Simulation summary

Task: estimate the r²SCAN result for Ba2Ca3Al5Sn (P-6m2).
Answer: reflectance (450 nm) 50 %, reflectance (550 nm) 55 %, reflectance (633 nm) 52 % and reflectance (650 nm) 53 %

Q: What does r²SCAN give for Pd7GaP2 (I4/mmm)?
A: The calculated band gap is 0.00 eV.

Q: What does r²SCAN give for MnTiN2 (I41/amd)?
A: The log moment slope with log volume is 0.64 and the hydrostatic bulk modulus is 213 GPa.

Task: estimate the r²SCAN result for NiRhB (F-43m).
Answer: mean Bader basin volume (Ni) 10.1 Å³, mean Bader basin volume (Rh) 14.7 Å³ and mean Bader basin volume (B) 7.0 Å³